Formula & Case & Theory & Remark & Enthalpy of reaction at 298 K [eV] \\
\hline
reaction MoO2Br2(g) + 3 SiCl4(g) + 8 H2(g) → MoSi2(s) + SiBr2(g) + 12 HCl(g) + 2 H2O(g) & - & ωB97M(2) with measured sublimation enthalpies and rev-vdW-DF2's formation energy of the solid & the same calculation in ωB97M-V missed its lab check & 7.56 \\
reaction 2 Al(CH3CH(CH2)CH3)3(g) + 1/2 [Cu(iPr-amd)]2(g) → CuAl(s) + Al(CH3CH(CH2)CH3)2(iPr-amd)(g) + 4 CH3C(CH2)CH3(g) + 2 H2(g) & iPr-amd: N,N'-diisopropylacetamidinate & ωB97M(2) with measured sublimation enthalpies and rev-vdW-DF2's formation energy of the solid & the same calculation in ωB97M-V missed its lab check & 0.55 \\
reaction Cu(P(CH3)3)Cp(g) + 9/2 [AlH(CH3)2]2(g) → CuAl2(s) + AlCp(g) + 6 Al(CH3)3(g) + P(CH3)3(g) + 9/2 H2(g) & - & CCSD(T) with measured sublimation enthalpies and rev-vdW-DF2's formation energy of the solid & - & 3.31 \\
the reaction Ti(CH3CH(CH3)O)4(g) + 4 SiH2I2(g) → TiSi2(s) + 2 SiI4(g) + 4 CH3C(CH3)O(g) + 6 H2(g) & - & ωB97M(2) with measured sublimation enthalpies and rev-vdW-DF2's formation energy of the solid & the same calculation in ωB97M-V missed its lab check & 4.42 \\
the reaction 1/3 [CuI]3(g) + 1/2 H2(g) → Cu(s) + HI(g) & - & ωB97M(2) with measured sublimation enthalpies & the same calculation in ωB97M-V missed its lab check & 0.54 \\
reaction Ni(EtCp)2(g) + 7 N2H4(g) → Ni(s) + 14 HCN(g) + 16 H2(g) & - & ωB97M-V with measured sublimation enthalpies & this method missed its lab check & 11.88 \\
reaction 5 Ti(N(CH3)2)4(g) + 3/2 Si3H8(g) → Ti5Si3(s) + 20 CH3NCH2(g) + 13 H2(g) + 3/2 SiH4(g) & - & ωB97M(2) with measured sublimation enthalpies and rev-vdW-DF2's formation energy of the solid & the same calculation in ωB97M-V missed its lab check & 21.63 \\
reaction Co(acac)2(g) + Si2H6(g) → CoSi2(s) + 6/5 CH2CCCCH2(g) + 4 CO(g) + 38/5 H2(g) & acac: acetylacetonate & ωB97M(2) with measured sublimation enthalpies and rev-vdW-DF2's formation energy of the solid & the same calculation in ωB97M-V missed its lab check & 7.27 \\